Task: estimate the r2SCAN, of the electrons alone result for InI (space group Cmcm).
Answer: refractive index 2.864 and birefringence magnitude 0.185

Task: estimate the r2SCAN, of the electrons alone, at long wavelengths result for KAl(SO4)2 (space group R-3, No. 148).
Answer: refractive index 1.542 and birefringence magnitude 0.011
In experiments on KAl(SO4)2 (P321), the refractive index is 1.545 (at 589 nm, only one index listed).

Q: What does r2SCAN, of the electrons alone, at long wavelengths give for SrC4O4 (space group C2/c, No. 15)?
A: The refractive index is 1.733 and the birefringence magnitude is 0.402.

Q: What does r2SCAN, of the electrons alone, at long wavelengths give for YBiWO6 (space group C2, No. 5)?
A: The refractive index is 2.220 and the birefringence magnitude is 0.082.

Task: estimate the r2SCAN, of the electrons alone, at long wavelengths result for RbNaMg2F6 (space group Pmm2, No. 25).
Answer: refractive index 1.418 and birefringence magnitude 0.005

Task: estimate the r2SCAN, of the electrons alone, at long wavelengths result for CsY(SO3)2 (space group Pa-3).
Answer: refractive index 1.741 and birefringence magnitude 0.000

Q: What does r2SCAN, of the electrons alone, at long wavelengths give for Sr2ZrTiO6 (space group P2_1/c, No. 14)?
A: The refractive index is 2.200 and the birefringence magnitude is 0.009.

Q: What does r2SCAN, of the electrons alone give for TlAcSe2 (space group I41/amd)?
A: The refractive index is 2.688 and the birefringence magnitude is 0.260.